Calculations on the (010) surface of TaNbP2 (Pc) (4.7 Å film) with WC yield a work function Φ of 4.63 eV.
With GGA-PBEsol, we obtain for the (111) surface of CuRu3 (Pm-3m) (4.3 Å film) a work function Φ of 5.25 eV.
With GGA-PBEsol, we obtain for a (101̄0) slab of MoAl₅ (#182) (8.5 Å film) a work function Φ of 4.16 eV.
Calculations on the (001) surface of NbIrGe (Pnma) (3.7 Å film) with GGA-PBE yield a work function Φ of 4.20 eV.
Calculations on a (110) slab of ordered Hf₀.₅Ti₀.₅Si (#11) (15.1 Å film) with r²SCAN yield a work function Φ of 3.34 eV.
Calculations on a (0001) slab of 4H-elemental silver (#194) (16.3 Å film) with PBE+D2 yield a work function Φ of 4.53 eV. As measured, Ag (fcc, Fm-3m) has a work function of 4.26 eV.
With GGA-PBEsol, we obtain for a (100)-oriented slab of IrCoGeSi (about 14 Å thick (on the ordered crystal's own axes), with Ta for the outermost Ge) a work function Φ of 4.19 eV.
With GGA-PBE, we obtain for a (010)-oriented slab of titanium digermanide (about 11 Å thick) a work function Φ of 4.53 eV.
Calculations on the (010) surface of CoNi2Al3 (P21/m) (6.0 Å film) with DFT-LDA yield a work function Φ of 4.92 eV.
With PBE+D4, we obtain for a (112̄0) slab of CuSi₂P₃ (#156) (7.5 Å film) a work function Φ of 4.99 eV.
With DFT-LDA, we obtain for an Al-on-Ge substitution in a sheet of germanium diselenide (8.33% Al) a work function Φ of 4.75 eV.
With DFT-LDA, we obtain for a (001)-oriented slab of Pt₂Ni₃Cu (about 12 Å thick ({101} on the underlying tetragonal axes)) (remark: doubtful) a work function Φ of 5.79 eV.
Calculations on a (001) film of Ag2CuAl2 (about 9 Å thick ({110} on the underlying tetragonal axes)) with GGA-PBE yield a work function Φ of 4.17 eV.
With GGA-PBE, we obtain for the (11-20) surface of Ni4InSb (P-6m2) (4.2 Å film) a work function Φ of 4.47 eV.
With optB86b-vdW, we obtain for a (010) slab of ordered NbAs₁.₅P₀.₅ (#8) (8.3 Å film) (remark: doubtful) a work function Φ of 4.67 eV.
With r²SCAN, we obtain for a (100) slab of NiCu₂ (#71) (3.7 Å film) a work function Φ of 4.44 eV.